First-principles data

the 4-formula-unit SrTiO3 perovskite supercell with 1 Ba substituted for Sr ((110) film clamped to the lattice of SrRuO3, space group Pm, pseudocubic axes a ≤ b) was studied in r2SCAN+rVV10 (remark: not checked against measurements; functionals give different space groups; for one orientation of the dopants; the cell is polar, so this may be a frozen ferroelectric's response; omits the quantum motion that keeps real SrTiO3 non-polar; includes local shifts around the defects), where its ionic polarization from formal charges equals 13.4 μC/cm².
Within r²SCAN, an In atom (neighbours O at 2.05, 2.07, 2.25, 2.41 and 2.53 Å; nearest metal In at 3.34 Å; 1.97 Å from the defect) at an O vacancy (charge +1; the missing O was bonded to 2 In and 1 Ga; nearest metals In at 1.9 Å, In at 2.0 Å, Ga at 2.6 Å, Ga at 2.7 Å and In at 3.5 Å) in amorphous InGaZnO4 (remark: not checked against measurements; a learned potential made the glass; this method's Ga and In couplings were 30 to 70% too small in two measured radicals; the isotropic part lacks core polarization) is found to have an isotropic ¹¹⁵In hyperfine coupling of 1684 MHz, a principal ¹¹⁵In hyperfine value (smallest in size) of 1626 MHz, a principal ¹¹⁵In hyperfine value (middle in size) of 1631 MHz and a principal ¹¹⁵In hyperfine value (largest in size) of 1794 MHz.
Within r2SCAN on r2SCAN+rVV10 geometries, a surface Mo atom (bonded to 10 Mo, and to O and C of the adsorbate; level with the adsorbate-free surface's top heavy atom; one of 3 alike) beside intact adsorbed tricarbonyl(1,3-cyclohexadiene)ruthenium on bare Mo(110) (coverage 0.89 per nm²) is found to have a Bader charge of Mo (ground state) of 0.30 e, a Bader charge of Mo (with the core hole, counting its charge) of -0.15 e and a range of the initial-state Mo 3d5/2 shifts over the like atoms (highest less lowest) of 0.07 eV.
Within PBE0-D3(BJ), the gas-phase reaction [B(NEtMe)3]2 → 2 B(NEtMe)3 (remark: not checked against measurements; a species has a lower, rearranged form; the dimer is a loose pair) is found to have a dissociation enthalpy at 298 K of 26.3 kJ/mol and a reaction entropy at 298 K and 1 bar of 176 J/(mol K).
fluorite-type LaH2 [Fm-3m] (r2SCAN structure) was studied in HSE06 + Boltzmann transport with a constant relaxation time (remark: the same calculation in r2SCAN missed its lab check on Hall coefficients for a constant mean free path), where its ordinary weak-field Hall coefficient at 295 K (negative if electron-like) equals -0.743 ×10⁻¹⁰ m³/C.
atomic H adsorbed on fluorinated anatase TiO2(001), with 4.7 terminal F per nm² (coverage of 0.78 nm⁻²) was studied in r2SCAN+rVV10 (remark: a self-trapped state could be lower; the gap nearly closes, so it's sensitive to the cell and method; distant slab atoms move, so it may depend on the cell's size; the real surface's reconstruction is left out), where its deformation energy of the surface equals 1.55 eV, its interaction energy of the deformed adsorbate and surface equals -3.58 eV, its nonlocal dispersion term of the adsorption energy equals -0.07 eV, its zero-point energy change on adsorption equals 0.32 eV and its highest harmonic wavenumber of the adsorbate equals 3573 cm-1.
A Ta atom (in C10H28N5Ta; bonded to 5 N, and to O of the surface) of reacted Ta(NMe2)5 (split into C10H28N5Ta (on Ir and O) and 2 × H (on Ir)) on (2×2)-O_fcc/Ir(111) at θ_O = 0.25 (surface coverage 0.98 nm⁻²) was studied in r2SCAN ΔSCF on r2SCAN+rVV10 geometries (remark: its lab check passed, but had no case like this; its calibration, in a metal, may not carry over; other products may be lower; less sure for a transition metal in a compound), where its core-level Ta 4f7/2 binding energy (from the Fermi level, calibrated to one measured line) equals 24.37 eV.
the gas-phase insertion GaF3 + SiF2 → Ga(SiF3)F2 was studied in r2SCAN-D4//ωB97X-D3(BJ), where its reaction enthalpy at 298 K equals -251.1 kJ/mol.